Simulation summary

When the reaction RuO4 → RuO3* + O* at a full inhibitor layer of pyrrole (bound by pyrrole → C4H4N* + ½ H2; 3.9 per nm²), less one molecule per cell, on bare TiN(100) surface (cell footprint 1.78 nm², gas pressure set to 10 Pa) is calculated with transition-state theory on optB88-vdW//r2SCAN+rVV10 (remark: not checked against measurements; an unconfirmed saddle; the inhibitors move aside, over an unknown barrier; with estimated vibrations), the log10 of the reactive sticking probability at 250 °C is 0.0.

When the reaction OH* + AcOH → OAc* + H2O (AcOH = acetic acid) on disordered RuO2 layer on Ru(0001), with 3.8 OH per nm² (a model of ruthenium's native oxide) (1.57 nm² cell, gas at 10 Pa) is calculated with transition-state theory on optB88-vdW//r2SCAN+rVV10 (remark: r2SCAN+rVV10 missed its lab check on sticking probabilities; an upper limit; its electronic state is in doubt; no saddle was found; one patch of a glass that a learned potential made; the path is probably at a poor site), the log10 of the reactive sticking probability at 250 °C is 0.0.

We ran transition-state theory on r2SCAN+rVV10 on the reaction MoO2Cl2 → MoO2Cl* + Cl* at a full inhibitor layer of pivalic acid (bound by tBuCOOH → C5H9O* + O* + ½ H2; 2.6 per nm²), less one molecule per cell, on clean molybdenum (110) surface (cell footprint 1.54 nm², gas pressure set to 10 Pa) (remark: not checked against measurements; an upper limit; with estimated vibrations) and found that its log10 of the reactive sticking probability at 400 °C is 0.0.

We ran transition-state theory on HSE06-D3(BJ)//r2SCAN+rVV10 on the reaction C4H10O3P* + H2O → BuPO3H2 + OH* at a full inhibitor layer of butylphosphonic acid (bound by BuPO3H2 + OH* → PC4H10O3* + H2O; 4.7 per nm²) on amorphous Ta2O5 with 4.7 OH/nm² (cell footprint 1.27 nm², gas pressure set to 10 Pa) (remark: r2SCAN+rVV10 missed its lab check on layers' densities and losses; a higher saddle may lie on the way; no saddle was found; one patch of a glass that a learned potential made; the barrier from the intact adsorbed state is unknown; the reference surface relaxed to a lower form; the slab has a lower form) and found that its log10 of the reactive sticking probability at 250 °C is -10.5.